Calculated properties

r²SCAN run on non-crystalline Hf-Ti-O (cation ratio Hf:Ti = 54:46) (remark: a learned potential made the glass) finished: static dielectric constant = 22.5